Computed values

ZIS (ZnIn2S4) in P-42m; PET-OMat-S (machine-learned potential); bulk elastic modulus 41 GPa
TiCoNi2Al2, film with its surfaces parallel to the (010) planes, ~12 Å thick, indexed on the ordered crystal's axes, outermost Al replaced by Ge; LDA; D(E) averaged from about 0.2 eV below to about 0.2 eV above E_F 0.666 states/eV per atom